First-principles data

[r2SCAN+rVV10] BiF₃ (space group Imm2): average Bader volume of Bi = 17.3 Å3, average Bader volume of F = 12.9 Å3